Tricarbonyl(trimethylenemethane)ruthenium adsorbed on a full inhibitor layer of butyl(dimethylamino)dimethylsilane (bound by SiMe2(nBu)(NMe2) + H* → SiC6H15* + C2H7N; 0.7 per nm²) on model SiOCH: methylated a-SiO$_{2}$, 2.8 Si-CH$_{3}$ nm⁻², 1.4 OH nm⁻² (supercell area 1.45 nm², p$_{gas}$ = 10 Pa) was studied in transition-state theory on r²SCAN+rVV10 (remark: not checked against measurements; one patch of a glass that a learned potential made; the slab may have a lower form; with estimated vibrations), where its log10(equilibrium coverage) of the molecularly adsorbed species at 250 °C, as a fraction of sites and with reactions neglected equals -8.3.
HfCl4 adsorbed on a full inhibitor layer of ethanol (bound by EtOH + OH* → C2H5O* + H2O; 4.7 per nm²), less one molecule per cell, on amorphous Ta2O5 with 4.7 OH per nm² (1.27 nm² cell, gas at 10 Pa) was studied in transition-state theory on HSE06-D3(BJ)//r²SCAN+rVV10 (remark: not checked against measurements; one patch of a glass that a learned potential made; the slab has a lower form; with estimated vibrations), where its log10(equilibrium coverage) of the molecularly adsorbed species at 250 °C, as a fraction of sites and with reactions neglected equals -0.2.
Within transition-state theory on optB88-vdW//r²SCAN+rVV10, H2 adsorbed on a full inhibitor layer of methanesulfonic acid (bound by MeSO3H + NH2* → CH3SO3* + NH3; 3.4 per nm²) on amorphous Si$_{3}$N$_{4}$, surface groups: 4.3 NH$_{2}$/nm² + 4.3 NH/nm² (supercell area 1.16 nm², p$_{gas}$ = 10 Pa) (remark: r2SCAN+rVV10 missed its lab check on layers' densities and losses; one patch of a glass that a learned potential made; the slab has a lower form) is found to have a log10(equilibrium coverage) of the molecularly adsorbed species at 250 °C, as a fraction of sites and with reactions neglected of -7.4.
Within transition-state theory on rev-vdW-DF2//r²SCAN+rVV10, MoF6 adsorbed on a full inhibitor layer of bis(dimethylamino)dimethylsilane (bound by SiMe2(NMe2)2 → SiC4H12N* + C2H6N*; 1.1 per nm²), less one molecule per cell, on clean (100)-oriented TiN surface (supercell area 1.78 nm², p$_{gas}$ = 10 Pa) (remark: not checked against measurements; with estimated vibrations) is found to have a log10(equilibrium coverage) of the molecularly adsorbed species at 400 °C, as a fraction of sites and with reactions neglected of 0.0.
C6H6 adsorbed on amorphous Al2O3 with 7.2 OH per nm² (1.11 nm² cell, gas at 10 Pa) was studied in transition-state theory on rev-vdW-DF2//r²SCAN+rVV10 (remark: not checked against measurements; includes a surface proton's move; one patch of a glass that a learned potential made; the slab has a lower form), where its log10(equilibrium coverage) of the molecularly adsorbed species at 250 °C, as a fraction of sites and with reactions neglected equals -6.4.
Tetrakis(dimethylamido)hafnium adsorbed on a full inhibitor layer of CF3COOH (bound by CF3COOH + OH* → C2O2F3* + H2O; 4.2 per nm²), less one molecule per cell, on amorphous HfO2 with 6.7 OH per nm² (1.19 nm² cell, gas at 10 Pa) was studied in transition-state theory on HSE06-D3(BJ)//r²SCAN+rVV10 (remark: not checked against measurements; one patch of a glass that a learned potential made; with estimated vibrations), where its log10(equilibrium coverage) of the molecularly adsorbed species at 250 °C, as a fraction of sites and with reactions neglected equals -7.7.
Within transition-state theory on r²SCAN+rVV10, MoCl5 adsorbed on a full inhibitor layer of butylphosphonic acid (bound by BuPO3H2 → PC4H10O3* + ½ H2; 5.4 per nm²) on clean (110) facet of W (supercell area 1.48 nm², p$_{gas}$ = 10 Pa) (remark: not checked against measurements; each molecule is taken to wait as the bound ion; the adsorbed precursor is ionized, so this holds only at about one per cell; with estimated vibrations) is found to have a log10(equilibrium coverage) of the molecularly adsorbed species at 400 °C, as a fraction of sites and with reactions neglected of 0.0.
SiH4 adsorbed on Si(100)-p(2×2) (bare surface, buckled dimers) (supercell area 1.18 nm², p$_{gas}$ = 10 Pa) was studied in transition-state theory on rev-vdW-DF2//r²SCAN+rVV10 (remark: this method missed its lab check on desorption), where its log10(equilibrium coverage) of the molecularly adsorbed species at 250 °C, as a fraction of sites and with reactions neglected equals -7.4.
Within transition-state theory on rev-vdW-DF2//r²SCAN+rVV10, methoxo(methyl)bis(methylcyclopentadienyl)hafnium adsorbed on hydroxylated m-ZrO$_{2}$(-111) surface (4.5 bridging OH/nm²) (supercell area 1.33 nm², p$_{gas}$ = 10 Pa) (remark: not checked against measurements; includes a rearrangement of the surface) is found to have a log10(equilibrium coverage) of the molecularly adsorbed species at 250 °C, as a fraction of sites and with reactions neglected of -7.0.
Within transition-state theory on rev-vdW-DF2//r²SCAN+rVV10, MoOF4 adsorbed on a full inhibitor layer of aniline (bound by aniline → C6H6N* + ½ H2; 2.6 per nm²), less one molecule per cell, on bare Mo(110) (1.54 nm² cell, gas at 10 Pa) (remark: not checked against measurements; with estimated vibrations) is found to have a log10(equilibrium coverage) of the molecularly adsorbed species at 400 °C, as a fraction of sites and with reactions neglected of 0.0.
Tetrakis(tert-butoxo)hafnium adsorbed on a full inhibitor layer of bis(dimethylamino)dimethylsilane (bound by SiMe2(NMe2)2 → SiC6H17N2* + ½ H2; 1.9 per nm²) on clean (0001) facet of Ru (supercell area 1.57 nm², p$_{gas}$ = 10 Pa) was studied in transition-state theory on r²SCAN+rVV10 (remark: not checked against measurements; with estimated vibrations), where its log10(equilibrium coverage) of the molecularly adsorbed species at 250 °C, as a fraction of sites and with reactions neglected equals -8.9.
Within transition-state theory on ωB97M-V//r²SCAN+rVV10, H2O adsorbed on a full inhibitor layer of acetylacetone (enol) (bound by Hacac + OH* → C5H7O2* + H2O; 2.0 per nm²) on amorphous TiO$_{2}$ with 4.1×10¹⁴ OH/cm² (supercell area 1.46 nm², p$_{gas}$ = 10 Pa) (remark: r2SCAN+rVV10 missed its lab check on layers' densities and losses; one patch of a glass that a learned potential made) is found to have a log10(equilibrium coverage) of the molecularly adsorbed species at 250 °C, as a fraction of sites and with reactions neglected of -6.1.
Aniline adsorbed on amorphous InGaZnO$_{4}$ with 6.9×10¹⁴ OH/cm² (supercell area 1.16 nm², p$_{gas}$ = 10 Pa) was studied in transition-state theory on optB88-vdW//r²SCAN+rVV10 (remark: not checked against measurements; one patch of a glass that a learned potential made; the slab has a lower form), where its log10(equilibrium coverage) of the molecularly adsorbed species at 250 °C, as a fraction of sites and with reactions neglected equals -4.1.
(cyclopentadienyl)tris(dimethylamido)hafnium adsorbed on NH$_{2}$/NH$_{3}$-terminated AlN(0001), with NH$_{2}$ on 3/4 and NH$_{3}$ on 1/4 of the topmost Al atoms (supercell area 1.00 nm², p$_{gas}$ = 10 Pa) was studied in transition-state theory on rev-vdW-DF2//r²SCAN+rVV10 (remark: not checked against measurements; the polar slab has an unscreened field), where its log10(equilibrium coverage) of the molecularly adsorbed species at 250 °C, as a fraction of sites and with reactions neglected equals -9.7.